First-principles data

According to phonons alone in PBEsol, at 300 K, AlB2-type niobium diboride [#191] has a mean free path of electrons at 300 K of 7.7 nm.

According to r2SCAN, HoCo3O6 [C2/m] (remark: 4f moments left out) has a magnetic moment of 0.00 μB per atom.

At the r²SCAN+rVV10 level, Os$_{3}$Ge$_{4}$As$_{3}$ [#229] shows a formation energy of -0.10 eV per atom.

According to r2SCAN, Ba$_{3}$Ru$_{2}$O$_{10}$ [#2] has a theoretical band gap of 0.47 eV.